Compound & Functional & Remark & Result \\
\hline
amorphous Al$_{0.59}$Ti$_{0.29}$Zr$_{0.12}$O$_{1.705}$ & r²SCAN+rVV10 & a learned potential made the glass & density 3.775 g/cm³; modulus of elasticity in tension 137 GPa; average cation coordination number 5.16; avg. bond length 1.908 Å; formation energy -3.29 eV per atom \\
amorphous Ge19Se49S32 & DFT (r2SCAN) & a learned potential made the glass & static relative permittivity 6.51 \\
amorphous Si59C41 at 2.500 g/cm³ & r²SCAN+rVV10 & a learned potential made the glass & modulus of elasticity in tension 195 GPa; avg. bond length 2.011 Å; formation energy 0.260 eV per atom; scalar pressure -8.5 GPa \\
amorphous Zr$_{0.64}$Sr$_{0.21}$La$_{0.15}$O$_{1.715}$ & DFT (r2SCAN) & a learned potential made the glass & static relative permittivity 19.7 \\
amorphous SiZrBO$_{x}$N$_{y}$ (Si:Zr:B = 70:21:9, O:N = 84:16) & r²SCAN+rVV10 & a learned potential made the glass & density 2.994 g/cm³; modulus of elasticity in tension 85.9 GPa; average cation coordination number 4.23; avg. bond length 1.750 Å; formation energy -2.70 eV per atom \\
amorphous Ge$_{0.15}$Sb$_{0.54}$Se$_{0.31}$ & r²SCAN with HSE06's shift & a learned potential made the glass & optical constant n at 1550 nm 5.000 \\
amorphous Zn$_{0.53}$Ga$_{0.18}$In$_{0.18}$Sn$_{0.11}$O$_{1.29}$ & r²SCAN+rVV10 & a learned potential made the glass & density 5.992 g/cm³; modulus of elasticity in tension 107 GPa; average cation coordination number 4.72; avg. bond length 2.019 Å; formation energy -1.73 eV per atom \\
amorphous Ge40Sb29Se31 & r²SCAN+rVV10 & a learned potential made the glass & density 5.329 g/cm³; modulus of elasticity in tension 37.8 GPa; ⟨CN⟩ 3.17; avg. bond length 2.594 Å; formation energy -0.00978 eV per atom \\
amorphous Ti$_{0.84}$Ba$_{0.16}$O$_{1.84}$ & DFT (r2SCAN) & a learned potential made the glass & static relative permittivity 24.7 \\
amorphous Ga15Te85 & r²SCAN+D3 & a learned potential made the glass & formation energy -0.0405 eV per atom \\
amorphous Sb17As11Ge10S62 & r²SCAN with HSE06's shift & a learned potential made the glass & optical constant n at 1550 nm 2.415 \\
amorphous Ga$_{0.13}$Ge$_{0.05}$As$_{0.13}$Te$_{0.69}$ & r²SCAN with HSE06's shift & a learned potential made the glass & optical constant n at 1550 nm 4.213 \\
amorphous Si$_{0.53}$Mg$_{0.34}$Y$_{0.13}$O$_{1.595}$ & r²SCAN+rVV10 & a learned potential made the glass & density 3.062 g/cm³; modulus of elasticity in tension 89.8 GPa; average cation coordination number 4.63; avg. bond length 1.899 Å; formation energy -3.11 eV per atom \\
amorphous Ge32Te38Se30 & DFT (r2SCAN) & a learned potential made the glass & static relative permittivity 14.7 \\
amorphous Si-C-N-H (28 at.% C, 15 at.% N and 6 at.% H, balance Si, ρ = 2.191 g/cm³) & r²SCAN with HSE06's shift & a learned potential made the glass; this method failed a lab check: refractive index & optical constant n at 633 nm 2.644 \\
Fe$_{0.76}$Zr$_{0.09}$B$_{0.15}$ glass & DFT (r2SCAN) & a learned potential made the glass & density 7.311 g/cm³; ⟨CN⟩ 12.2; avg. bond length 2.563 Å; formation energy 0.0203 eV per atom \\